C1 Hf24 O64 Si7 [P-42m] / DFT-r2SCAN / formation energy from the elements: -3.52 eV/atom
S1 Se1 Zn2 [P3m1] / r2SCAN+rVV10 / formation energy from the elements: -0.89 eV/atom
Al5 Co2 Ti2 Zr2 [P2/m] / DFT-r2SCAN / formation energy from the elements: -0.40 eV/atom
Al2 Fe3 Si4 [Cmcm] / r2SCANh / formation energy from the elements: -0.10 eV/atom
BaAgAs [P63/mmc] / DFT-r2SCAN / formation energy from the elements: -0.93 eV/atom
Co5 Pt7 [Cm] / DFT-r2SCAN / formation energy from the elements: -0.10 eV/atom
YbSn [P4/mmm] / DFT-r2SCAN / formation energy from the elements: -0.72 eV/atom
Lu31 O64 Sc1 [Cm] / DFT-r2SCAN / formation energy from the elements: -3.19 eV/atom
cubic perovskite KPaO$_{3}$ / DFT-r2SCAN / formation energy from the elements: -3.38 eV/atom
N2 Si1 Sr1 [P2$_{1}$/c] / r2SCAN+rVV10 / formation energy from the elements: -1.46 eV/atom
C25 Hf5 O1 Zr20 [I4], ISPIN = 1 / DFT-r2SCAN / formation energy from the elements: -1.02 eV/atom
Pt2Mo-type MoNi2 [Immm] / r2SCAN+rVV10 / formation energy from the elements: -0.04 eV/atom